| compound | symmetry | functional | result |
|---|---|---|---|
| Y₂NdLi₃Se₆ | C2/m | r2SCAN shifted to the HSE06 gap | refractive index at 589 nm (perpendicular to the ab plane) 2.55; refractive index at 589 nm (along a) 2.68; refractive index at 589 nm (along b) 2.68 |
| AlLiB₁₄ | Imma | r2SCAN shifted to the HSE06 gap | refractive index at 589 nm (along a) 3.02; refractive index at 589 nm (along b) 2.98; refractive index at 589 nm (along c) 2.96 |
| Rb2GeTe3O12 | R-3m | r2SCAN shifted to the HSE06 gap | refractive index at 589 nm (across c) 1.87; refractive index at 589 nm (along c) 1.91 |
| BaCs₂P₂O₇ | P2₁/c | r2SCAN shifted to the HSE06 gap | refractive index at 589 nm (perpendicular to the ab plane) 1.61; refractive index at 589 nm (along b) 1.64; refractive index at 589 nm (along a) 1.64 |
| C₂₆H₃₄N₈NiO₆S₂ | P1̄ | r2SCAN+rVV10 shifted to the HSE06 gap | refractive index at 589 nm (at 45° from a) 1.58; refractive index at 589 nm (another way at 45° from a) 1.81; refractive index at 589 nm (at 30° from c) 2.27 |
| HfBi₂SrO₆ | R3 | r2SCAN shifted to the HSE06 gap+SOC | refractive index at 589 nm (across c) 2.40; refractive index at 589 nm (along c) 2.32 |
| Mn₄MgO₈ | R3̄m | r2SCAN+U shifted to the HSE06 gap | refractive index at 589 nm (across c) 2.75; refractive index at 589 nm (along c) 2.11 |
| Ag₂K₂GeSe₄ | Fddd | r2SCAN+rVV10 shifted to the HSE06 gap | refractive index at 589 nm (along a) 2.62; refractive index at 589 nm (along b) 2.60; refractive index at 589 nm (along c) 2.84 |